First-principles data

compound  space group  system  method  result
Ga10O14S  C2/m  -  r2SCAN  shear modulus 67 GPa; Young's modulus of elasticity 179 GPa
Hf2Ru5Ga2  P-3m1  (11-20) surface  r2SCAN  surface formation energy 2.1 J/m^2
In<sub>2</sub>STe<sub>2</sub>  Imm2  -  r2SCAN+rVV10  shear modulus 14 GPa; Young's modulus of elasticity 36 GPa
P<sub>4</sub>Si<sub>2</sub>W(0001) slab  R3m  -  r2SCAN  ionization potential (IP) 5.4 eV